{"formula": "YTa2N4", "sg": "Cmcm", "xc": "DFT (r2SCAN)", "total magnetic moment per atom [μB per atom]": 0.00}
{"formula": "AlReHf2", "sg": "Fm-3m", "xc": "DFT (r2SCAN)", "compression modulus [GPa]": 170}
{"formula": "Mg/Si(111)", "xc": "r2SCAN with HSE06 band edges", "Schottky barrier to the conduction band [eV]": 0.459, "Schottky barrier to the valence band [eV]": 0.660, "experiment": "Mg on Si: Schottky barrier for electrons = 0.4 eV (300 K, n-type, approximate), Schottky barrier for holes = 0.56 eV (single crystal, (111) face, p-type, C-V)"}
{"formula": "film of rhombohedral Y2C(0001) on trigonal PtSe2(0001), lattice match 2", "xc": "r2SCAN+rVV10", "W_sep [J/m2]": 2.20, "shortest interatomic distance across the interface [Å]": 2.71, "work function difference (Y2C minus PtSe2) [eV]": -0.903}
{"formula": "Pm-3m KMgF3(110) on Fm-3m ThO2(110)", "xc": "r2SCAN+rVV10 with HSE06 band edges", "valence band offset (KMgF3 relative to ThO2) [eV]": -3.06, "conduction band offset (KMgF3 relative to ThO2) [eV]": 0.704}
{"formula": "rhombohedral ZrCl2(0001) contacted by δ-Ni2Si(001)", "xc": "r2SCAN+rVV10 with HSE06 band edges", "remark": "this method failed a lab check: a barrier's change between two metals on one substrate", "Schottky barrier to the conduction band [eV]": 1.00, "Schottky barrier to the valence band [eV]": 0.366}
{"formula": "Sc/AlP(001)", "xc": "DFT (r2SCAN)", "γ_int [J/m2]": -1.68}
{"formula": "Fm-3m NaF(100) on P63mc ZnO(10-10)", "xc": "r2SCAN+rVV10", "W_sep [J/m2]": 0.604, "shortest interatomic distance across the interface [Å]": 2.12, "interface dipole potential step ΔV [eV]": -1.82}
{"formula": "Sn2Ti6N", "sg": "Fm-3m", "xc": "DFT (r2SCAN)", "total magnetic moment per atom [μB per atom]": 0.00}
{"formula": "junction between AlGaAs (Al fraction 0.3125) and ZnSe on a (110) GaAs substrate", "xc": "HSE06 with spin–orbit coupling", "remark": "this method failed a lab check: barrier for electrons", "conduction band offset (ZnSe relative to Al0.3125Ga0.6875As) [eV]": -0.226}
{"formula": "SiO2(001) (P41212) contacted by cubic TiN(100)", "xc": "r2SCAN+rVV10 with HSE06 band edges", "remark": "this method failed a lab check: a barrier's change between two metals on one substrate", "Schottky barrier to the conduction band [eV]": 3.23, "Schottky barrier to the valence band [eV]": 4.32}
{"formula": "fcc lanthanum", "xc": "DFT (r2SCAN)", "compression modulus [GPa]": 22, "experiment": "bulk modulus = 24.8 GPa (fcc)"}